{"compound": "lithium scandium iridium antimonide (Li₃ScIr₂Sb₂)", "space_group": "I4̄2d", "method": "r²SCAN", "energy of formation [eV per atom]": -0.7}
{"compound": "(PBrCl₂)(PCl₃)₂(PBr₅)", "space_group": "P1", "method": "r²SCAN+D4", "density [g/cm³]": 2.58, "energy above competing phases [meV/atom]": 30}
{"compound": "Fe₂HfAl intermetallic", "space_group": "Fm3̄m", "system": "no spin", "method": "r²SCAN", "energy of formation [eV per atom]": -0.1}
{"compound": "thallium chromium chloride (TlCrCl₃)", "space_group": "C2/c", "method": "a test of r²SCAN+U+rVV10's magnetic order (no splitting calculated)", "mean altermagnetic splitting in HSE06 [eV]": 0.000}
{"compound": "Gd2NiCu3", "space_group": "Pmc21", "method": "GGA-PBE", "energy of formation [eV per atom]": -0.3}
{"compound": "Li3PtTl", "space_group": "R3m", "method": "GGA-PBEsol", "density [g/cm³]": 8.74, "states at Fermi level [per eV per atom]": 0.31}
{"compound": "NbTeSe", "space_group": "C2/m", "method": "r²SCAN+D4", "density [g/cm³]": 6.74, "energy above competing phases [meV/atom]": 38, "states at Fermi level [per eV per atom]": 0.59}
{"compound": "sodium zinc sulfide (Na₂ZnS₂)", "space_group": "Ibam", "method": "GGA-PBE", "theoretical band gap [eV]": 2.4}
{"compound": "Si3As2P", "space_group": "Amm2", "method": "r²SCAN", "energy of formation [eV per atom]": -0.1}
{"compound": "MgFe3O5", "space_group": "Cmcm", "method": "r²SCAN+U", "net moment [μB per atom]": 0.0}
{"compound": "FeGe₂S₅", "space_group": "C222₁", "method": "r²SCAN", "density [g/cm³]": 3.35, "energy above competing phases [meV/atom]": 16, "cohesive energy [eV/atom]": 3.82}
{"compound": "Rb₂SnBr₄Cl₂", "space_group": "I4/mmm", "method": "HSEsol", "theoretical least direct gap [eV]": 2.63, "theoretical band gap with spin-orbit coupling [eV]": 2.58, "density [g/cm³]": 3.94, "energy above competing phases [meV/atom]": 4}
{"compound": "LaBO3", "space_group": "Pm-3m", "method": "r²SCAN", "energy of formation [eV per atom]": -2.4}
{"compound": "manganese iron selenide (Mn₆Fe₃Se₁₀)", "space_group": "P2", "method": "r²SCAN", "net moment [μB per atom]": 0.2}
{"compound": "TmAgP2Se6", "space_group": "P-31c", "method": "r²SCAN+rVV10", "density [g/cm³]": 5.38, "energy above competing phases [meV/atom]": -30}
{"compound": "Th3NbSn4Ge", "space_group": "P-31m", "method": "r²SCAN", "net moment [μB per atom]": 0.0}